Simulation summary

[r²SCAN] low-density amorphous InGaZnO4 (5.24 g/cm³), In atom (neighbours O at 2.13, 2.15, 2.17, 2.18, 2.22 and 2.45 Å; nearest metal In at 3.22 Å; 4.48 Å from the defect) at an O vacancy (charge +1; the missing O was bonded to 2 In and 1 Zn; nearest metals In at 2.0 Å, In at 2.0 Å, Zn at 2.2 Å, Zn at 3.1 Å and Ga at 3.1 Å) (remark: not checked against measurements; a learned potential made the glass; this method's Ga and In couplings were 30 to 70% too small in two measured radicals; the isotropic part lacks core polarization; this form is never the stable one in HSE06): isotropic hyperfine parameter a for In-115 = 90.2 MHz, principal value of A(¹¹⁵In) with the smallest magnitude = 88.4 MHz, ¹¹⁵In HFCC (intermediate-magnitude principal component) = 88.9 MHz, ¹¹⁵In HFCC (largest-magnitude principal component) = 93.2 MHz